Calculated properties

According to DFT (r2SCAN), a Zn atom (with a share of the trapped electrons; neighbours O at 2.02, 2.04 and 2.13 Å; nearest metal In at 2.61 Å; 1.7 Å from the defect) at an O vacancy holding one H (charge -1; as H on metal; the missing O was bonded to 3 In and 1 Zn; nearest metals Zn at 1.7 Å, In at 2.0 Å, In at 2.3 Å, In at 2.3 Å and Zn at 3.0 Å) in amorphous-phase InGaZnO4 (remark: a learned potential made the glass; it may ionize in a larger cell; metals trap two of the electrons, and in HSE06 such forms are almost never as stable as charge +1) has a gain of s electrons in the atom's sphere (relative to the same atom without the defect) of 0.08.